indium arsenate (space group Cmmm) by PET-OMAD-S (machine-learned potential) -> volume 11 Å³ per atom